WPt3Si4 in Pm by GGA-PBEsol (remark: doubtful: it includes the strain energy of another functional's geometry) -> ΔH_f -0.6 eV/atom
TiTaSi2 in P-6m2, +1.12% shear strain between [11-20] and [0001] by r²SCAN -> mean density of states in a window of roughly ±0.2 eV centred on E_F 0.395 states/eV per atom, average Fermi velocity 7.021 10⁵ m/s, energy difference ΔE with respect to the unstrained lattice 0.733 meV/atom, shear stress τ 1.363 GPa
NbMo3N4 in P-6m2 by revPBE (remark: doubtful: it includes the strain energy of another functional's geometry) -> ΔH_f -0.4 eV/atom
chalcopyrite LiGaTe2 in I-42d by GGA-PBE -> m_h* (harmonic average over directions) 0.342 m0